First-principles data

Within r2SCAN, a neutral Sb-on-As antisite (SbAs) in monoclinic Ga4P2AsSb [Pm, No. 6] (32 atoms per supercell) is found to have an average displacement of first-nearest-neighbor atoms away from the defect site of 0.125 Å and a largest displacement of a host atom of 0.138 Å. Within r2SCAN, a neutral Sb-on-Sc antisite (SbSc) in orthorhombic Sc2CrSbO8 [Cmmm, No. 65] (24 atoms per supercell) is found to have an average displacement of first-nearest-neighbor atoms away from the defect site of -0.098 Å and a largest displacement of a host atom of 0.160 Å. A neutral Sb vacancy (9-fold site) in Zr2GaSb3 [P-4m2] (24-atom cell) was studied in r2SCAN, where its average displacement of first-nearest-neighbor atoms away from the defect site equals 0.019 Å and its largest displacement of a host atom equals 0.091 Å. A neutral Fe monovacancy (VFe) (site 4 of 4) in cubic Fe15Ni [Pm-3m, No. 221] (32 atoms per supercell) was studied in r2SCAN, where its average displacement of first-nearest-neighbor atoms away from the defect site equals -0.107 Å and its largest displacement of a host atom equals 0.131 Å. Within r2SCAN, a neutral Cr-on-P antisite in CrPO4F [C2/c] (28-atom cell) is found to have an average displacement of first-nearest-neighbor atoms away from the defect site of 0.096 Å and a largest displacement of a host atom of 0.177 Å. Within r2SCAN, a neutral O monovacancy (VO) (2-fold site) in rhombohedral Sr3Ta2O8 [R-3m, No. 166] (52 atoms per supercell) is found to have an average displacement of first-nearest-neighbor atoms away from the defect site of 0.044 Å and a largest displacement of a host atom of 0.481 Å. Within r2SCAN, a neutral Ti monovacancy (VTi) in orthorhombic CaTiO3 (calcium titanate) [Imma, No. 74] (40 atoms per supercell) is found to have an average displacement of first-nearest-neighbor atoms away from the defect site of 0.080 Å and a largest displacement of a host atom of 0.256 Å. A neutral Bi monovacancy (VBi) (9-fold site) in tetragonal Ba2Ca4Bi3F2 [I4/mmm, No. 139] (33 atoms per supercell) was studied in r2SCAN, where its average displacement of first-nearest-neighbor atoms away from the defect site equals -0.026 Å and its largest displacement of a host atom equals 0.182 Å. Within r2SCAN, a neutral N monovacancy (VN) in rhombohedral Sc8C3N [R-3m, No. 166] (48 atoms per supercell) is found to have an average displacement of first-nearest-neighbor atoms away from the defect site of 0.113 Å and a largest displacement of a host atom of 0.114 Å. A neutral Mn monovacancy (VMn) in monoclinic Y3Mn2Ge7 [P2/m, No. 10] (24 atoms per supercell) was studied in r2SCAN, where its average displacement of first-nearest-neighbor atoms away from the defect site equals -0.222 Å and its largest displacement of a host atom equals 0.266 Å. A neutral Ba monovacancy (VBa) in monoclinic BaScAsO5 [C2/c, No. 15] (32 atoms per supercell) was studied in HSE06, where its average displacement of first-nearest-neighbor atoms away from the defect site equals 0.046 Å and its largest displacement of a host atom equals 0.369 Å. Within PBEsol, a neutral O vacancy in CaLa2O4 [Fd-3m] (28-atom cell) is found to have an average displacement of first-nearest-neighbor atoms away from the defect site of 0.108 Å and a largest displacement of a host atom of 0.236 Å. Within r2SCAN, a neutral P monovacancy (VP) (next to 3 Al and 1 Ga) in trigonal GaAl2P3 [P3m1, No. 156] (24 atoms per supercell) is found to have an average displacement of first-nearest-neighbor atoms away from the defect site of -0.122 Å and a largest displacement of a host atom of 0.425 Å. A neutral W monovacancy (VW) in hexagonal WTiMo2Te8 [P-6m2, No. 187] (48 atoms per supercell) was studied in r²SCAN+rVV10, where its average displacement of first-nearest-neighbor atoms away from the defect site equals -0.053 Å and its largest displacement of a host atom equals 0.155 Å. A neutral As monovacancy (VAs) (site 3 of 5) in monoclinic Ga2Al6As5Sb3 [Cm, No. 8] (32 atoms per supercell) was studied in r2SCAN, where its average displacement of first-nearest-neighbor atoms away from the defect site equals -0.143 Å and its largest displacement of a host atom equals 0.493 Å. Within r²SCAN+D3(BJ), a neutral S monovacancy (v_S) (site 2 of 4) in monoclinic Hf3VS8 [P2/m, No. 10] (24 atoms per supercell) is found to have an average displacement of first-nearest-neighbor atoms away from the defect site of 0.055 Å and a largest displacement of a host atom of 0.060 Å. Within PBEsol, a neutral O monovacancy (VO) (6-fold site) in tetragonal EuTa2O6 [P4/mmm, No. 123] (36 atoms per supercell) is found to have an average displacement of first-nearest-neighbor atoms away from the defect site of 0.034 Å and a largest displacement of a host atom of 0.081 Å. Within r2SCAN, a neutral Ag-on-Sc antisite in Sc3Ag4Ge2 [P31m] (27-atom cell) is found to have an average displacement of first-nearest-neighbor atoms away from the defect site of 0.018 Å and a largest displacement of a host atom of 0.184 Å. Within r2SCAN, a neutral Ga monovacancy (VGa) (site 3 of 3) in monoclinic In5Ga3P4As4 [Cm, No. 8] (32 atoms per supercell) is found to have an average displacement of first-nearest-neighbor atoms away from the defect site of -0.034 Å and a largest displacement of a host atom of 0.329 Å. Within r2SCAN, a neutral Pd monovacancy (VPd) (next to 8 Au and 4 Bi) in tetragonal Pd3Au4Bi [I4/mmm, No. 139] (32 atoms per supercell) is found to have an average displacement of first-nearest-neighbor atoms away from the defect site of -0.015 Å and a largest displacement of a host atom of 0.052 Å. A neutral Se monovacancy (VSe) (site 1 of 3) in orthorhombic Ag2MnSbSe4 [Pmn2_1, No. 31] (32 atoms per supercell) was studied in r2SCAN, where its average displacement of first-nearest-neighbor atoms away from the defect site equals 0.648 Å and its largest displacement of a host atom equals 1.581 Å. A neutral Sm monovacancy (VSm) in tetragonal KNaSmNbO5 [P4/nmm, No. 129] (36 atoms per supercell) was studied in PBEsol, where its average displacement of first-nearest-neighbor atoms away from the defect site equals 0.308 Å and its largest displacement of a host atom equals 0.310 Å. Within r2SCAN, a neutral Hf-on-Zr antisite (HfZr) in tetragonal Hf4ZrN4 [I4/m, No. 87] (36 atoms per supercell) is found to have an average displacement of first-nearest-neighbor atoms away from the defect site of -0.036 Å and a largest displacement of a host atom of 0.036 Å. Within r2SCAN, a neutral Ir-on-vanadium antisite (Ir_V) in tetragonal VMnIr2 [P4/mmm, No. 123] (32 atoms per supercell) (remark: doubtful) is found to have an average displacement of first-nearest-neighbor atoms away from the defect site of -0.004 Å and a largest displacement of a host atom of 0.052 Å. Within r2SCAN, a neutral Y monovacancy (VY) in tetragonal Y2Co2Ga [P4/mbm, No. 127] (30 atoms per supercell) is found to have an average displacement of first-nearest-neighbor atoms away from the defect site of -0.210 Å and a largest displacement of a host atom of 0.584 Å. Within r2SCAN, a neutral Te monovacancy (VTe) (site 2 of 4) in monoclinic HgZn2SeTe2 [Pm, No. 6] (24 atoms per supercell) is found to have an average displacement of first-nearest-neighbor atoms away from the defect site of -0.419 Å and a largest displacement of a host atom of 2.978 Å. A neutral Zn monovacancy (VZn) in cubic Mg3ZnO4 [P-43m, No. 215] (32 atoms per supercell) was studied in r2SCAN, where its average displacement of first-nearest-neighbor atoms away from the defect site equals 0.265 Å and its largest displacement of a host atom equals 0.265 Å. A neutral Nb monovacancy (VNb) (site 6 of 6) in orthorhombic TaNb14Ir [Cmmm, No. 65] (32 atoms per supercell) was studied in r2SCAN, where its average displacement of first-nearest-neighbor atoms away from the defect site equals -0.064 Å and its largest displacement of a host atom equals 0.156 Å. A neutral Sb monovacancy (VSb) (site 2 of 6) in monoclinic InAl5Sb6 [Pm, No. 6] (24 atoms per supercell) was studied in r2SCAN, where its average displacement of first-nearest-neighbor atoms away from the defect site equals -0.100 Å and its largest displacement of a host atom equals 0.939 Å. A neutral La monovacancy (VLa) in tetragonal LaTa2Ir2 [I4/mmm, No. 139] (25 atoms per supercell) was studied in r2SCAN, where its average displacement of first-nearest-neighbor atoms away from the defect site equals -0.013 Å and its largest displacement of a host atom equals 0.086 Å. A neutral S monovacancy (VS) (4-fold site) in orthorhombic HfMnInS3 [Cmcm, No. 63] (36 atoms per supercell) was studied in r2SCAN (remark: not the ground state), where its average displacement of first-nearest-neighbor atoms away from the defect site equals 0.212 Å and its largest displacement of a host atom equals 0.273 Å. A neutral Cu monovacancy (VCu) in tetragonal CuInSn2 [P4/mmm, No. 123] (32 atoms per supercell) was studied in r2SCAN, where its average displacement of first-nearest-neighbor atoms away from the defect site equals -0.030 Å and its largest displacement of a host atom equals 0.058 Å.